Computed values

We ran HSE06 (relaxed in HSE06) on the nitrogen-on-oxygen substitutional defect in InGaZnO$_{4}$ (amorphous, low density, 4.75 g/cm³) (O site originally coordinated by two Ga at 1.86 and 1.89 Å and one In at 2.23 Å) (remark: a learned potential made the glass; not checked against measurements, and a related check on crystals missed; the RPA puts such levels lower in energy; one site in one model; includes a lasting rearrangement of the glass) and found that its (+/-) level's depth below the conduction band minimum is 0.99 eV. When 2% biaxially compressed free-standing ML 2H-MoS$_{2}$ containing one Mo_S defect is calculated with dielectric-dependent range-separated hybrid r²SCAN (remark: such values missed their lab check), the (+/0) level relative to the valence band maximum is 0.97 eV, the (+/0) level's depth below the conduction band minimum is 2.04 eV, the CTL (+1/0) w.r.t. vacuum is -5.61 eV, the (0/-) level relative to the valence band maximum is 1.97 eV, the (0/-) level's depth below the conduction band minimum is 1.05 eV and the CTL (0/-1) w.r.t. vacuum is -4.61 eV. When an O atom (bonded to 2 Ga and 1 Zn; 3.46 Å from the defect) at interstitial H (charge -1; as H on metal; nearest metals Ga at 1.6 Å, Zn at 2.0 Å, Zn at 2.8 Å, Zn at 2.9 Å and Zn at 3.1 Å) in amorphous Ga-Zn oxide (Ga:Zn = 1:5) is calculated with HSE06 on r²SCAN geometries (remark: such values missed their lab check; a learned potential made the glass; usually not the lowest form at this charge; includes a lasting rearrangement of the glass), the electric quadrupole coupling constant C_Q of the O-17 nucleus is 5.61 MHz. We ran rev-vdW-DF2 on *CH$_{2}$CO → *CHCO + *H over Ru(10$\bar{1}$5) and found that its carbon-hydrogen distance in the activated complex (bond being broken) is 1.48 Å, its imaginary frequency of the transition state (magnitude, rigid slab) is 798 cm⁻¹, its net adsorbate charge at the transition state from Bader analysis is -0.96 e and its ZPE(TS) − ZPE(reactant state) is -0.14 eV. We ran r²SCAN on HSE06 geometries on a Ga$_{\mathrm{Si}}$ center in low quartz (silica) (charge 0, spin 1/2, about C1 symmetry, nucleus: Ga with 4 O at 1.76 to 2.00 Å, part of the defect, 2.0 Å from the atom with the most spin) (remark: HSE06, which gave the structure, may spread the hole too far; the isotropic part lacks core polarization; in a test radical the isotropic part was over 25% off the all-electron value) and found that its ⁶⁹Ga isotropic hyperfine coupling is -48.7 MHz and its ⁶⁹Ga anisotropic hyperfine parameter b (A∥ = a + 2b) is -1.84 MHz. When gaseous MgHEt (name: ethylhydridomagnesium) is calculated with ωB97X-D3(BJ), the center-to-ligand Mg-H separation is 1.708 Å, the center-to-ligand Mg-C separation is 2.093 Å and the C–Mg–H angle is 180 °. When P42/nmc tetragonal HfO$_{2}$ containing 18.8% cerium on the metal sites (stress-free, Hf$_{26}$Ce$_{6}$O$_{64}$ SQS supercell, one configuration) is calculated with HSE06 (remark: not checked against measurements; the tetragonal cell is distorted, and is tetragonal only on average), the shortest edge length of the pseudo-cubic unit cell is 5.148 Å, the intermediate axis length of the pseudocubic unit cell is 5.149 Å and the maximum pseudocubic lattice parameter is 5.225 Å. When an O atom (neighbours Ga at 1.83 Å (which has 3 O), Ga at 1.86 Å (4 O), Zn at 2.07 Å (4 O); 2.69 Å from the defect) at an O vacancy (charge +1; the missing O was bonded to 3 Ga; nearest metals Ga at 1.6 Å, Ga at 1.9 Å, Ga at 2.2 Å, Zn at 3.4 Å and Ga at 3.5 Å) in amorphous Ga-Zn oxide (Ga:Zn = 2:1) is calculated with HSE06 on r²SCAN geometries (remark: a learned potential made the glass; this form is never the stable one in HSE06), the integrated s spin density within the atom's PAW sphere is 0.005 electrons and the l = 1 projected spin population in the atom's PAW augmentation sphere is 0.074 electrons. We ran DD-PBE0 on F_O in amorphous In-Ga oxide (In:Ga = 1:1) (site: O, original coordination: 2 Ga (1.88, 1.90 Å) + 1 In (2.18 Å), Fermi level: CBM, reference states: ½F$_{2}$ and ½O$_{2}$) (remark: a learned potential made the glass; not checked against measurements; one site in one model; may include the glass's own relaxation) and found that its E$_{form}$, charge state +1 is 0.04 eV and its E$_{form}$, charge state -1 is 0.61 eV. When C on O's site in MgO in Fm-3m (charge +2, spin 1, about C2v symmetry, nucleus: O with 1 C at 1.39 Å and 4 Mg at 1.96 to 2.38 Å, 1.39 Å from the atom with the most spin) is calculated with DD-PBE0 on HSE06 geometries (remark: this charge is never the stable one), the isotropic hyperfine parameter a for ¹⁷O is -16.4 MHz, the oxygen-17 anisotropic hyperfine constant b, defined by A∥ = a + 2b is 11.2 MHz, the nuclear quadrupole coupling constant of ¹⁷O is -8.18 MHz and the Voronoi spin population of the atom is 0.250 electrons. When a surface O atom (bonded to 3 In; 0.6 Å below the surface's top heavy atom; one of 9 alike) of fluorinated bixbyite In$_{2}$O$_{3}$(111) surface (3.4 bridging F/nm²) is calculated with HSE06 ΔSCF on r²SCAN+rVV10 geometries (remark: its lab check passed, but had no case like this), the vacuum-referenced O 1s core-level binding energy calibrated against one experimental peak is 535.23 eV and the XPS chemical shift of O 1s from the substrate component is -0.14 eV. When atomic F adsorbed on Ni/Si-terminated NiSi(010) (axes b < a < c) is calculated with rev-vdW-DF2 (remark: this method missed its lab check), the ΔE$_{ads}$ (negative for stable adsorption) is -5.47 eV and the E$_{f}$ (vs. HF(g), H$_{2}$(g)) is -1.58 eV. We ran PBEsol (partly with r²SCAN force constants) + T-matrix and Boltzmann transport on an I$_{\mathrm{Si}}$ center in Si (silicon) (defect charge +1, carrier-phonon scattering not included) (remark: the same calculation in r2SCAN missed its lab check on dopants that give free carriers; rough, as its electronic state depends on the k-points) and found that its 300 K lattice thermal conductivity at a defect density of 1E17 cm-3 is 130 W/(m·K), its lattice thermal conductivity κ$_{L}$ (300 K, 1e18 defects/cm³) is 122 W/(m·K), its phononic thermal conductivity at 300 K with 1 × 10¹⁹ defects per cubic centimetre is 94.3 W/(m·K) and its lattice thermal conductivity at 300 K for a defect concentration of 1 × 10²⁰ cm⁻³ is 46.5 W/(m·K). We ran r2SCAN on Mo on Sc's site in ScAl7N8 in Cm (an ordered alloy) (remark: this charge state isn't settled) and found that its nearest-neighbour distance d$_{NN}$ of Mo (neighbour: N), charge 0 is 2.01 Å and its Mo displacement from the ideal lattice site, charge state 0 is 0.16 Å. When the substitutional Mo-F pair (both on Cu sites) in Cu (copper) in No. 225 (108-site supercell, 4.14 Å apart, on lattice sites 3.57 Å apart, sharing no host neighbours) is calculated with r2SCAN (remark: this method missed its lab check on indium's pairs in Cu and Ag), the binding energy (positive for attraction) is -0.035 eV. We ran PBEsol on the Σ3 (22-1)/(001)[1-10] asymmetric tilt grain boundary in fluorite CoSi2 (remark: not checked against measurements; may include another fault beside the boundary; a lower structure may exist; may not be converged) and found that its ideal work of separation is 3.66 J/m2. We ran HSE06 on an Y$_{\mathrm{Si}}$ center in beta-silicon nitride in No. 176 (charge 0, spin 1/2, about Cs symmetry, nucleus: Si with 4 N at 1.70 to 1.73 Å, 1.73 Å from the atom with the most spin) (remark: the isotropic part lacks core polarization) and found that its isotropic hyperfine constant a(²⁹Si) is 23.9 MHz and its anisotropic part b of the silicon-29 hyperfine interaction (where A∥ = a + 2b) is 0.40 MHz. When a Si vacancy near the interface of HfO2/SiO2 on Si0.75Ge0.25(001) strained to Si (7.3 Å into the Si0.75Ge0.25 from interface 1, the upper (001) face of Si0.75Ge0.25 against SiO2, at a site bonded to 2 Ge + 2 Si) is calculated with HSE06 (remark: one site in one model; one charge is only metastable; a nearby site is lower; a lower state of another sort isn't counted; not converged with the cell's size; this method missed its lab check), the E(+2/+1) − E$_{V}$, with E$_{V}$ of Si$_{0.75}$Ge$_{0.25}$ is -0.33 eV, the energy from the +2/+1 defect transition level up to the Si$_{0.75}$Ge$_{0.25}$ CBM is 1.24 eV, the Fermi level above the amorphous SiO$_{2}$ VBM at which charge states +2 and +1 have equal formation energy is 3.91 eV, the (+2/+1) charge transition level below the CBM of amorphous SiO$_{2}$ is 3.56 eV, the Fermi level above the amorphous HfO$_{2}$ VBM at which charge states +2 and +1 have equal formation energy is 3.15 eV and the (+2/+1) charge transition level below the CBM of amorphous HfO$_{2}$ is 2.40 eV. When the surface step H$_{2}$O* + Br* → HBr* + OH* on an Mo(110) slab carrying 6.2 preadsorbed Br atoms per nm² (supercell area of 1.12 nm²) is calculated with r²SCAN+rVV10//rev-vdW-DF2 (remark: not checked against measurements), the energy of reaction with all species adsorbed separately is 1.16 eV. When the product complex of the gas-phase ligand exchange TaF5 + AlCl3 → TaClF4 + AlCl2F (singlet) is calculated with r²SCAN-D4//ωB97X-D3(BJ) (remark: not checked against measurements), the enthalpy change from the free reactants at 298 K is -144.3 kJ/mol. We ran r²SCAN + Boltzmann transport on Al-terminated C2/m CuAl(001) with one adsorbed O atom per cell (cut with its top layer 0.22 Å above the next (Al) layer, termination variant 1, 146 Å² surface cell, cell with β = 125°) (remark: this method missed its lab check on pure metals; the bare face reconstructs in this cell; includes a change of the whole surface's reconstruction) and found that its 1 − p, with p the Fuchs specularity parameter (0 for specular reflection) is 0.824, its Δρ·d per surface, thick-film limit, averaged over current directions is 19.32 μΩ cm nm, its (ρ$_{film}$ − ρ$_{0}$)·t/2 for a thick film with two identical surfaces, j ∥ [010] is 12.72 μΩ cm nm, its (ρ$_{film}$ − ρ$_{0}$)·t/2 for a thick film with two identical surfaces, j ∥ [100] is 25.87 μΩ cm nm, its diffuse scattering cross-section per defect, σ$_{diff}$ is 37.4 Å² and its Δ(ρt) relative to the clean surface, per defect per nm² is 8.77 μΩ cm nm. When gas-phase dissociative attachment (e + Sr(O$_{2}$CH)$_{2}$ → O$_{2}$CH + Sr(O$_{2}$CH)⁻) is calculated with PBE0-D3(BJ)//ωB97X-D3(BJ) (remark: not checked against measurements), the thermochemical threshold at 0 K is 4.64 eV. When adsorbed RhH(PF$_{3}$)$_{4}$ on Al/Rh-terminated RhAl(110) is calculated with optB88-vdW//rev-vdW-DF2 (remark: the same calculation in rev-vdW-DF2 missed its lab check on binding energies), the Gibbs free energy change on adsorption (harmonic) at 200 °C and 10 Pa is 0.60 eV, the Gibbs free energy change on adsorption (harmonic) at 300 °C and 10 Pa is 0.88 eV and the Gibbs free energy change on adsorption (harmonic) at 400 °C and 10 Pa is 1.15 eV. When a Zn atom (in C2H5Zn; bonded to C, and to 3 Ir of the surface) of reacted ZnEt2 (split into C2H5Zn (on Ir) and C2H5 (on Ir)) on bare (111)-oriented iridium surface (adsorbed at an areal density of 0.98/nm²) is calculated with r²SCAN on r²SCAN+rVV10 geometries (remark: other products may be lower), the ground-state q$_{Bader}$(Zn) is 0.62 e, the Bader charge on Zn in the core-hole state, including the charge of the hole is 1.00 e and the Bader electron gain ΔN of the adsorbate in response to core ionization (overestimates the transferred charge) is 0.67. We ran scalar-relativistic r²SCAN on the F + Se system (two neutral atoms in free space) (lowest electronic state found, unrestricted calculation) and found that its number of unpaired electrons (n$_{α}$ − n$_{β}$) at r = 1 Å is 1, its number of unpaired electrons (n$_{α}$ − n$_{β}$) at r = 1.1 Å is 1, its number of unpaired electrons (n$_{α}$ − n$_{β}$) at r = 1.2 Å is 1, its number of unpaired electrons (n$_{α}$ − n$_{β}$) at r = 1.3 Å is 1, its number of unpaired electrons (n$_{α}$ − n$_{β}$) at r = 1.4 Å is 1 and its number of unpaired electrons (n$_{α}$ − n$_{β}$) at r = 1.5 Å is 1. We ran r²SCAN with half a core hole on the mean spectrum of 8 random O atoms in amorphous In-Zn oxide (In:Zn = 1:1) (defect-free, quenched sample 3, 1 eV broadening, energy scale calibrated to ZnO's measured peak) (remark: such values missed their lab check; a learned potential made the glass) and found that its onset energy of the oxygen K-edge NEXAFS spectrum at the 0.25 Mb level is 531.77 eV, its E$_{centroid}$ (O K-edge XAS, 528–548 eV) is 538.61 eV, its energy of the 1st of 2 peaks in the oxygen K-edge X-ray absorption spectrum is 533.9 eV and its O K-edge absorption peak energy (2nd of 2 peaks) is 537.6 eV. When the C interstitial near the SiO$_{2}$/4H-SiC(1$\bar{1}$00) interface (0.1 Å into the amorphous SiO2 from interface 1, bonded to 1 C + 1 O + 1 Si at charge +2, bonded to 1 C + 3 Si at charge -2) is calculated with HISS (remark: one site in one model; one charge is only metastable; the same calculation in HSE06 missed its lab check), the position of the -1/-2 charge transition level relative to the valence-band maximum of 4H-SiC is 3.92 eV. We ran RPBE//r²SCAN+rVV10 on the reaction BuPO3H2 → O2P(OH)Bu* + H* (by O-H scission, on the surface's metal atoms; BuPO3H2 = butylphosphonic acid) on bare cubic TaN(100), distorted (1.54 nm² cell) (remark: not checked against measurements; a structure isn't fully relaxed; its electronic state is in doubt; the ideal slab's distortion is peculiar to this cell) and found that its adsorbed-product state energy with respect to the isolated reactants is -2.38 eV. When CaTiO$_{3}$ (perovskite, 8 f.u. cell, 3 Y in place of Ca, 3 Al in place of Ti) (monodomain at 0 K and constant strain, one unstressed quasi-random configuration, SG P1, pseudocubic lattice parameters a ≤ b ≤ c) is calculated with PBEsol (remark: the same calculation in r2SCAN+rVV10 missed its lab check; the perovskite cell's tilts and polarity may come from its cation order; the cell is polar, so this may be a frozen ferroelectric's response; r2SCAN+rVV10 overestimates undoped CaTiO3's permittivity), the orientationally averaged static dielectric constant is 59.0, the a-axis static dielectric constant is 61.4, the static ε$_{r}$ along b is 74.4 and the ε$_{c}$(0) is 41.3. When the reaction Ru(EtCp)(dmpd) → Ru(EtCp)* + dmpd* (Ru(EtCp)(dmpd) = (2,4-dimethylpentadienyl)(ethylcyclopentadienyl)ruthenium) on bare TiN(100) (1.16 nm² cell) is calculated with r²SCAN+rVV10 (remark: not checked against measurements), the E(adsorbed products) − E(separated reactants), with the surface annealed is -1.19 eV. When the reaction OH(surface) + 1/2 Br2(g) → Br(surface) + 1/2 O2(g) + 1/2 H2(g) on hydroxylated β-Ga2O3(010), with 5.8 terminal OH and 5.8 bridging OH per nm², after replacing 5.8 OH per nm² by Br (1.37 nm² cell) is calculated with rev-vdW-DF2//r²SCAN+rVV10 (remark: not checked against measurements), the mean ΔE$_{rxn}$ from zero up to this coverage is 1.54 eV. We ran transition-state theory on rev-vdW-DF2//r²SCAN+rVV10 on PCl3 adsorbed on Si$_{0.5}$Ge$_{0.5}$(100)-2×1 surface with one chlorine atom bonded to each end of every dimer (lateral cell area 1.22 nm², under 10 Pa of gas) (remark: not checked against measurements; one random arrangement of the alloy) and found that its log10(θ) at adsorption-desorption equilibrium for the intact molecule, 250 °C, reactions ignored is -10.0.